Calculated properties

When Sr₃SSe₂ in Immm is calculated with DFT (PBEsol), the calculated smallest direct gap is 2.545 eV.